DFT results

According to MACE-MPA-0 (machine-learned potential), SrMgSnZrO6 in I-4 (remark: doubtful: the cell and its end members may not have kept one structure) has a mixing enthalpy with respect to I4/m Sr₂SnZrO₆ and I4/m Mg₂SnZrO₆ of -23.54 meV/atom.